DFT results

Formula; Case; Functional; Remark; Energy of the transition state relative to the neutral dangling bond alone, H2 in the gas and a hole at the valence edge of Si [eV]; Energy of the final state relative to the neutral dangling bond alone, H2 in the gas and a hole at the valence edge of Si [eV]
undercoordinated Si atom with three O neighbours near the interface in model 2 of SiO₂ on Si(001); 2.6 Å into the amorphous SiO2 from interface 1, total charge +1, reaction: Si-H + H on an anion → bare Si + H2; HISS; "one path at one site in one model; the same calculation in HSE06 missed its lab check"; 0.11; -0.31